First-principles data

- Ho$_{4}$Si$_{2}$O$_{7}$S$_{3}$ in I4$_{1}$/amd: DFT-r2SCAN nearest neighbours (Si–O) 1.62 Å, nearest neighbours (Ho–O) 2.26 Å, nearest neighbours (Ho–S) 2.75 Å
- Rb$_{4}$GaBr$_{7}$ (rubidium gallium bromide) in C2: r²SCAN+rVV10 nearest neighbours (Ga–Br) 2.32 Å, nearest neighbours (Rb–Br) 3.29 Å
- AgAs2Br in P3m1: r²SCAN+rVV10 nearest neighbours (Ag–As) 2.49 Å, nearest neighbours (As–As) 2.52 Å, nearest neighbours (Ag–Br) 2.71 Å
- HfTe in I41md: DFT-r2SCAN nearest neighbours (Hf–Te) 2.89 Å
- Pd$_{8}$Bi$_{2}$Se (palladium bismuth selenide) in Immm: DFT-r2SCAN nearest neighbours (Pd–Se) 2.44 Å, nearest neighbours (Pd–Bi) 2.80 Å, nearest neighbours (Pd–Pd) 2.82 Å
- TlCuPaTe$_{4}$ (thallium copper protactinium telluride) in P2$_{1}$/m: r²SCAN+rVV10 nearest neighbours (Cu–Te) 2.52 Å, nearest neighbours (Pa–Te) 2.98 Å, nearest neighbours (Tl–Te) 3.37 Å
- LaCoF$_{5}$ (lanthanum cobalt fluoride) in C2/c: r²SCAN+U nearest neighbours (Co–F) 1.98 Å, nearest neighbours (La–F) 2.29 Å
- SrHgAl in Imm2: DFT-r2SCAN nearest neighbours (Hg–Al) 2.80 Å, nearest neighbours (Sr–Al) 3.29 Å, nearest neighbours (Sr–Hg) 3.32 Å
- NiMn$_{2}$Te$_{2}$ (nickel manganese telluride) in Ibam: r²SCAN+rVV10 nearest neighbours (Ni–Te) 2.60 Å, nearest neighbours (Ni–Mn) 2.67 Å
- Ti-Pt-Cu compound TiPt$_{3}$Cu$_{2}$ in Cmmm: DFT-r2SCAN nearest neighbours (Pt–Cu) 2.66 Å, nearest neighbours (Ti–Pt) 2.67 Å
- C5H5CuN3O5 in Pnma: r²SCAN+rVV10 nearest neighbours (C–H) 1.08 Å, nearest neighbours (O–N) 1.25 Å, nearest neighbours (C–O) 1.26 Å, nearest neighbours (C–N) 1.33 Å, nearest neighbours (Cu–O) 1.96 Å
- PrGdAg$_{2}$O$_{4}$ (praseodymium gadolinium silver oxide) in P-3m1: DFT-r2SCAN nearest neighbours (Ag–O) 2.05 Å, nearest neighbours (Gd–O) 2.35 Å, nearest neighbours (Pr–O) 2.39 Å